Computed values

RPBE run on Al migration along the hcp Ru (11-23)[1-100] symmetric tilt GB (remark: the same calculation in r2SCAN missed its lab check) finished: E_a along [1-100], with any defect formation energy included = 2.05 eV, E_a along [11-2-2], with any defect formation energy included = 2.58 eV, minimum activation energy over directions, referenced to bulk diffusion = -2.38 eV, activation energy in the easiest direction minus the bulk value, plus the segregation energy = -3.12 eV
B3LYP-D4/C-PCM run on second intermediate in the aqueous cleavage of the Si-Si bond of Si(OH)F-Si on an edge of a ten-atom cage cut from silicon and capped with H, as on a (100) face (a cluster model of silicon) by water (helped by NH3), 3 further explicit waters, etchant at 1 mol/L, associative path; at this point: with the bond broken and a new group on the center finished: silicon–silicon separation along the bond to the leaving group = 4.119 Å
rev-vdW-DF2 run on reaction 2 MoF6(g) + 4 (CH3)2NNH2(g) → Mo2N(s) + 4 CH3NCH2(g) + 3/2 N2(g) + 12 HF(g) (remark: this method missed its lab check, putting depositions too far uphill) finished: reaction energy (electronic) = 3.97 eV, Gibbs free energy change at 200 °C for gaseous reactants and products each at 1 bar = -5.02 eV, Gibbs free energy change at 300 °C for gaseous reactants and products each at 1 bar = -6.70 eV, Gibbs free energy change at 400 °C for gaseous reactants and products each at 1 bar = -8.40 eV
transition-state theory with Eckart tunneling on ωB97M-V//ωB97X-D3(BJ) run on gas-phase ligand exchange between Sn(CH3)4 and GeH4 to form SnH(CH3)3 and GeH3CH3 (remark: not checked against measurements) finished: common logarithm of the high-pressure limiting rate coefficient in cm³ molecule⁻¹ s⁻¹ at 100 °C = -52.9, common logarithm of the high-pressure limiting rate coefficient in cm³ molecule⁻¹ s⁻¹ at 200 °C = -44.4, common logarithm of the high-pressure limiting rate coefficient in cm³ molecule⁻¹ s⁻¹ at 300 °C = -38.8, common logarithm of the high-pressure limiting rate coefficient in cm³ molecule⁻¹ s⁻¹ at 400 °C = -34.9
PBEsol ΔSCF on r2SCAN+rVV10 geometries run on clean GaAs(110), surface Ga atom (bonded to 3 As, and to Cl of the adsorbate; 0.4 Å below the adsorbate-free surface's top heavy atom) beside intact adsorbed AlMe2Cl, coverage 0.74 × 10¹⁴ cm⁻² (remark: its lab check passed, but had no case like this) finished: Ga 2p3/2 relative binding energy (substrate line set to zero) = 0.12 eV
RPBE//rev-vdW-DF2 run on SiBr3I* → SiBr3* + I* on the Si-terminated Mo5Si3(110) surface (remark: DFT didn't follow the whole path) finished: saddle-point energy with respect to the gaseous reactant = 0.53 eV
ωB97M-V//ωB97X-D3(BJ) run on product complex of the gas-phase ligand exchange Co(tmeda)Cl2 + Zn(C2H5)2 → Co(tmeda)(C2H5)Cl + Zn(C2H5)Cl, quartet; tmeda: tetramethylethylenediamine (remark: not checked against measurements) finished: ΔH(298 K) relative to separated reactants = -44.3 kJ mol⁻¹
HSE06 hybrid DFT run on oxygen-vacancy–fluorine complex near the interface of an amorphous La2O3 film on amorphous SiO2, 3.1 Å from interface 1 on the amorphous La2O3 side (remark: one site in one model; a lower structure may be missing; not checked against measurements) finished: F binding energy with E_F at the valence band edge of a-La2O3 (free-atom reference, positive = bound) = 3.17 eV, fluorine binding energy (positive when bound, relative to the free atom) for a midgap Fermi level in amorphous La2O3 = 5.53 eV